DFT-PBEsol run on OZr3(11-20) (P6322, No. 182), 14.0 Å slab finished: E_vac − EF = 3.4 eV